At the DFT (r2SCAN) level, NiLa2GeN [P2_1/m] shows a real relative permittivity (n² − k²) at 633 nm of 6.2 and an imaginary relative permittivity (2nk) at 633 nm of 11.
According to DFT (r2SCAN), Mg3Sr [R-3m] has a real relative permittivity (n² − k²) at 633 nm of -12 and an imaginary relative permittivity (2nk) at 633 nm of 11.
At the DFT (r2SCAN) level, MoWTa [I4mm] shows a real relative permittivity (n² − k²) at 633 nm of -0.59 and an imaginary relative permittivity (2nk) at 633 nm of 24.
At the DFT (r2SCAN) level, VAu3 [P4/mmm] shows a real relative permittivity (n² − k²) at 633 nm of -4.2 and an imaginary relative permittivity (2nk) at 633 nm of 25.
At the DFT (r2SCAN) level, Ru5Nb4Sc [P4/mmm] shows a real relative permittivity (n² − k²) at 633 nm of 13 and an imaginary relative permittivity (2nk) at 633 nm of 24.
At the DFT (r2SCAN) level, Pt3Sb [I4/mmm] shows a real relative permittivity (n² − k²) at 633 nm of 16 and an imaginary relative permittivity (2nk) at 633 nm of 45.
At the DFT (r2SCAN) level, Sn2Ga [C2/m] shows a real relative permittivity (n² − k²) at 633 nm of -35 and an imaginary relative permittivity (2nk) at 633 nm of 32.
At the DFT (r2SCAN) level, Cr4WHf [F-43m] shows a real relative permittivity (n² − k²) at 633 nm of 9.7 and an imaginary relative permittivity (2nk) at 633 nm of 50.
At the DFT (r2SCAN) level, Co2Yb [Fd-3m] shows a real relative permittivity (n² − k²) at 633 nm of -11 and an imaginary relative permittivity (2nk) at 633 nm of 27.
At the DFT (r2SCAN) level, ScFe4P12 [Im-3] shows a real relative permittivity (n² − k²) at 633 nm of 16 and an imaginary relative permittivity (2nk) at 633 nm of 13.
According to DFT (r2SCAN), Al3IrY3GeSi [P-6] has a real relative permittivity (n² − k²) at 633 nm of 12 and an imaginary relative permittivity (2nk) at 633 nm of 20.
According to r²SCAN+rVV10, Y3Sr2Te6 [C2/m] has a real relative permittivity (n² − k²) at 633 nm of 6.9 and an imaginary relative permittivity (2nk) at 633 nm of 0.42.